| Crystal | Space group | Theory | Result |
|---|---|---|---|
| Rb$_4$CeDy$_3$S$_8$ | R-3m | r2SCAN+rVV10 | ab-plane effective electron mass 0.60 mₑ; electron effective mass along the c axis 0.74 mₑ |
| CsCePdCl$_6$ | C2 | r2SCAN+U | m$_e$*[010] 5.4 mₑ; electron effective mass along [101] 5.7 mₑ |